{"compound": "Mg₂Pb₃S₄Se", "space_group": "Imm2", "system": "+3% (001) biaxial strain", "method": "PET-MAD-S 1.6 (machine-learned potential)", "atomic volume [Å3/atom]": 24.9}
{"compound": "NbO₈Ti₂Y", "space_group": "I4̄", "method": "PBE", "lowest q = 0 optical phonon frequency ν_opt (minus sign if imaginary) [cm⁻¹]": 60.95}
{"compound": "OPtS", "space_group": "R3m", "method": "PBE+D3(BJ)", "remark": "without LO-TO splitting", "highest Γ-point phonon frequency [cm⁻¹]": 447}
{"compound": "MgZnSn2O6", "space_group": "R3", "system": "+3.6% biaxial strain in the (0001) plane", "method": "PBEsol", "lattice parameter a [angstrom]": 5.484, "unit-cell parameter c [angstrom]": 13.70, "mass density [g cm⁻³]": 5.905, "⟨d_NN⟩ [angstrom]": 2.074, "minimum distance from Mg to its nearest neighbors [angstrom]": 2.101, "longest Mg bond length in the first coordination shell [angstrom]": 2.236}
{"compound": "Sb₂SeTe₂", "system": "2D slab", "method": "MS2", "enthalpy of formation [eV per atom]": -0.12}
{"compound": "Ge₃N₈Sn₃", "space_group": "P6̄", "method": "SevenNet-0 (machine-learned potential)", "incompressibility [GPa]": 119}
{"compound": "As₅Ga₆P", "space_group": "P3m1", "method": "r2SCAN", "hole effective mass m_h* harmonically averaged over directions [m_e]": 0.164}
{"compound": "InSbSeTe₂", "system": "2D slab", "method": "LDA", "remark": "doubtful", "CBM depth below vacuum [eV]": 4.53}
{"compound": "beta-Mg3As2", "space_group": "P-3m1", "system": "-2% biaxial strain in the (10-10) plane", "method": "PBE", "m_e* [m_e]": 0.32}
{"compound": "ScZnGaO4", "space_group": "R3m", "system": "on the lattice of ScZnInO4", "method": "HSE06", "calculated VBM–CBM gap [eV]": 2.90}
{"compound": "Si₄Ta₃Zr", "space_group": "Pm", "method": "PBE", "mass density [g cm⁻³]": 9.711, "⟨d_NN⟩ [angstrom]": 2.533, "lattice parameter a [angstrom]": 5.075, "unit-cell parameter b [angstrom]": 3.807, "unit-cell parameter c [angstrom]": 6.606, "angle β between the conventional lattice vectors a and c [deg]": 90.68}
{"compound": "PtS₄Se₂Sn₂", "space_group": "P3m1", "system": "under an applied pressure of 2 GPa", "method": "PBE+D3(BJ)", "dilatation ΔV/V [%]": -5.056}